DFT results

Calculations on monoclinic BiSb3S4F4 (space group Pm, no. 6) with rVV10 (remark: doubtful: the cell and its end members may not have kept one structure) yield an enthalpy of mixing ΔH_mix from the Pnma end members BiSF and SbSF of 1.948 meV atom⁻¹.